CsRuO3 (space group R-3m) | r2SCAN | density: 5.460 g/cm³ | mean distance to the nearest neighbour: 2.162 Å | lattice constant a: 5.433 Å | mean distance from the Cs site to its 6 nearest neighbours: 2.996 Å
Ti3B2O (space group C2/c) | r2SCAN | density: 4.665 g/cm³ | mean distance to the nearest neighbour: 2.190 Å | lattice constant a: 5.439 Å | lattice constant b: 9.367 Å | lattice constant c: 5.376 Å | β of the conventional cell: 109.6 °
zinc tin trioxide (space group I4/mcm) | HSE06 | density: 6.580 g/cm³ | mean distance to the nearest neighbour: 2.056 Å | lattice constant a: 5.526 Å | lattice constant c: 7.672 Å | mean distance from the Zn site to its 8 nearest neighbours: 2.524 Å
Sc2Rh4Ag2B (space group I4/mmm) | r2SCAN | density: 9.048 g/cm³ | mean distance to the nearest neighbour: 2.249 Å | lattice constant a: 5.817 Å | lattice constant c: 7.898 Å | mean distance from the Ag site to its first shell of neighbours: 2.153 Å
SrPdAl3 (space group I4mm) | r2SCAN | density: 4.369 g/cm³ | mean distance to the nearest neighbour: 2.690 Å | lattice constant a: 4.358 Å | lattice constant c: 11.00 Å | mean distance from the Al site to its first shell of neighbours: 2.541 Å
CsPO2 (space group P3_121) | r2SCAN | density: 3.498 g/cm³ | mean distance to the nearest neighbour: 1.917 Å | lattice constant a: 6.340 Å | lattice constant c: 8.015 Å | mean distance from the P site to its 2 nearest neighbours: 1.508 Å
WRuNi2 (space group I4/mmm) | r2SCAN | density: 13.38 g/cm³ | mean distance to the nearest neighbour: 2.573 Å | lattice constant a: 3.639 Å | lattice constant c: 7.543 Å | mean distance from the Ru site to its 12 nearest neighbours: 2.605 Å
iron sesquisulfide (space group P-31c) | PBEsol | density: 5.059 g/cm³ | mean distance to the nearest neighbour: 2.178 Å | lattice constant a: 5.672 Å | lattice constant c: 9.797 Å | shortest distance from Fe to another atom: 2.163 Å [expt.: Fe2S3 (phase not stated): density = 4.3 g/cm³ (293 K)]
Ga2NSb (space group P3m1), at 10 GPa | r2SCAN | density: 6.851 g/cm³ | mean distance to the nearest neighbour: 2.100 Å | shortest distance from N to its first shell of neighbours: 1.895 Å | longest distance from N to its first shell of neighbours: 1.952 Å | change in volume: -12.63 %
silver indium diselenide (space group P4_2/m) | HSE06 | density: 4.141 g/cm³ | mean distance to the nearest neighbour: 2.523 Å | lattice constant a: 6.658 Å | lattice constant c: 6.886 Å | mean distance from the In site to its 4 nearest neighbours: 2.619 Å [expt.: AgInSe2 (chalcopyrite, I-42d): density = 5.81 g/cm³ (X-ray)]
Ag2Si3 (space group P-3m1) | r2SCAN | density: 5.384 g/cm³ | mean distance to the nearest neighbour: 2.518 Å | lattice constant a: 3.692 Å | lattice constant c: 7.838 Å | mean distance from the Ag site to its 7 nearest neighbours: 2.756 Å
Hf2Fe2RhPdAl2 (space group P-4m2) | PBEsol | density: 10.49 g/cm³ | mean distance to the nearest neighbour: 2.655 Å | lattice constant a: 4.340 Å | lattice constant c: 6.152 Å | mean distance from the Hf site to its 8 nearest neighbours: 2.660 Å
NbFeGa5 (space group P4/mmm) | r2SCAN | density: 7.772 g/cm³ | mean distance to the nearest neighbour: 2.517 Å | lattice constant a: 4.025 Å | lattice constant c: 6.561 Å | mean distance from the Nb site to its 12 nearest neighbours: 2.834 Å
Li2TeBr6 (space group R-3) | rev-vdW-DF2 | density: 4.177 g/cm³ | mean distance to the nearest neighbour: 2.733 Å | lattice constant a: 6.756 Å | lattice constant c: 18.73 Å | mean distance from the Li site to its 3 nearest neighbours: 2.731 Å
ScBi3Se2Te4 (space group Imm2) | r2SCAN | density: 7.171 g/cm³ | mean distance to the nearest neighbour: 2.949 Å | lattice constant a: 4.056 Å | lattice constant b: 6.087 Å | lattice constant c: 25.14 Å | mean distance from the Sc site to its 6 nearest neighbours: 2.898 Å
TaGe (space group P6_3/mmc) | r2SCAN | density: 12.57 g/cm³ | mean distance to the nearest neighbour: 2.706 Å | lattice constant a: 3.078 Å | lattice constant c: 8.165 Å | shortest distance from Ta to another atom: 2.706 Å
BaPbO2 (space group P4/mmm) | r2SCAN | density: 8.035 g/cm³ | mean distance to the nearest neighbour: 2.671 Å | lattice constant a: 3.816 Å | lattice constant c: 5.342 Å | mean distance from the Pb site to its 6 nearest neighbours: 2.689 Å
SnSi7 (space group R-3m) | r2SCAN | density: 3.049 g/cm³ | mean distance to the nearest neighbour: 2.389 Å | lattice constant a: 3.883 Å | lattice constant c: 78.90 Å | mean distance from the Sn site to its 4 nearest neighbours: 2.719 Å
Mg2STe (space group I-42d) | PBEsol | density: 3.157 g/cm³ | mean distance to the nearest neighbour: 2.543 Å | lattice constant a: 6.057 Å | lattice constant c: 11.94 Å | mean distance from the Mg site to its 4 nearest neighbours: 2.620 Å
Mn2CAs2O2 (space group C2/m) | rev-vdW-DF2 | density: 4.442 g/cm³ | mean distance to the nearest neighbour: 1.870 Å | lattice constant a: 5.830 Å | lattice constant b: 3.474 Å | lattice constant c: 11.21 Å | β of the conventional cell: 90.54 °
RhGa2 (space group P4/mmm) | r2SCAN | density: 7.952 g/cm³ | mean distance to the nearest neighbour: 2.545 Å | lattice constant a: 4.249 Å | lattice constant c: 2.803 Å | mean distance from the Rh site to its 10 nearest neighbours: 2.597 Å
Mo2CrN (space group P6_3/mmc) | r2SCAN | density: 8.348 g/cm³ | mean distance to the nearest neighbour: 2.310 Å | lattice constant a: 2.847 Å | lattice constant c: 14.62 Å | mean distance from the Mo site to its 3 nearest neighbours: 2.144 Å
iron(II) carbodiimide (space group Cmcm) | PBEsol | density: 4.118 g/cm³ | mean distance to the nearest neighbour: 1.455 Å | lattice constant a: 2.975 Å | lattice constant b: 5.445 Å | lattice constant c: 9.545 Å | mean distance from the Fe site to its 6 nearest neighbours: 2.107 Å
Sr2Ca2AsBiO (space group I4mm) | HSE06 | density: 4.905 g/cm³ | mean distance to the nearest neighbour: 2.765 Å | lattice constant a: 4.719 Å | lattice constant c: 16.88 Å | mean distance from the As site to its 9 nearest neighbours: 3.266 Å
Rb2NaFeH6 (space group P-3m1) | PBEsol | density: 2.534 g/cm³ | mean distance to the nearest neighbour: 1.915 Å | lattice constant a: 5.913 Å | lattice constant c: 5.538 Å | mean distance from the Fe site to its 6 nearest neighbours: 1.607 Å
lead titanium oxide (space group R3c) | PBEsol | density: 8.155 g/cm³ | mean distance to the nearest neighbour: 1.993 Å | lattice constant a: 5.564 Å | lattice constant c: 13.81 Å | mean distance from the Ti site to its 6 nearest neighbours: 1.987 Å [expt.: PbTiO3 (P4mm): density = 7.94 g/cm³]
K4AuI2Cl (space group Cmmm) | HSE06 | density: 3.225 g/cm³ | mean distance to the nearest neighbour: 3.402 Å
Si4AsN3O2 (space group P1), P1 order with 42% unlike pairs | HSE06 | density: 3.285 g/cm³ | mean distance to the nearest neighbour: 1.727 Å | lattice constant a: 5.705 Å | lattice constant b: 7.225 Å | lattice constant c: 7.274 Å
Ti5SnSi2 (space group I4/mcm) | r2SCAN | density: 5.180 g/cm³ | mean distance to the nearest neighbour: 2.592 Å | lattice constant a: 6.668 Å | lattice constant c: 11.95 Å | mean distance from the Sn site to its 10 nearest neighbours: 2.843 Å
Mn3Co4Ga (space group P4/mmm) | r2SCAN | density: 8.456 g/cm³ | mean distance to the nearest neighbour: 2.462 Å | lattice constant a: 5.678 Å | lattice constant c: 2.864 Å | mean distance from the Ga site to its 8 nearest neighbours: 2.474 Å
TaAgZn6 (space group P4/mmm) | r2SCAN | density: 9.495 g/cm³ | mean distance to the nearest neighbour: 2.715 Å | lattice constant a: 4.064 Å | lattice constant c: 7.213 Å | mean distance from the Ta site to its 12 nearest neighbours: 2.771 Å
Au2HfSe3 (space group C2/m) | HSE06 | density: 9.266 g/cm³ | mean distance to the nearest neighbour: 2.534 Å | lattice constant a: 19.40 Å | lattice constant b: 3.973 Å | lattice constant c: 7.545 Å | β of the conventional cell: 94.16 °